Simulation summary

Mn2HfTiO6 (R3, No. 146)
functional: SevenNet-l3i5 (machine-learned potential)
G_VRH: 51.26 GPa
E_Hill: 138.2 GPa
elastic constant C11: 261.2 GPa
elastic constant C12: 139.3 GPa
elastic constant C13: 96.01 GPa
elastic constant C33: 202.1 GPa

GdYN2 (P-6m2), at 15 GPa
functional: AM05+U
net magnetic moment μ: 1.75 μB/atom